First-principles data

formula	symmetry	theory	result
Y₂Zn₃N₄	P3m1, #156	HSE06	theoretical least direct gap 2.19 eV
CuPtTe₂Cl	P3m1, #156	r2SCAN+rVV10	theoretical least direct gap 0.92 eV
GaCrF₆	R3̄, #148	r2SCAN+U	theoretical least direct gap 3.60 eV
Cs2PdI5	P4/mmm	HSE06	theoretical least direct gap 0.87 eV
BiTh2ON	I-4m2	r2SCANh	theoretical least direct gap 1.12 eV; density 10.79 g/cm³; energy above competing phases -72 meV/atom
TlSrI3	Cmcm	HSE06	theoretical least direct gap 4.28 eV
trigonal Fe₃B₇O₁₃I boracite	-	r2SCAN+U	theoretical least direct gap 3.44 eV
Y₂SeS₂	Pnma, #62	HSE06	theoretical least direct gap 1.34 eV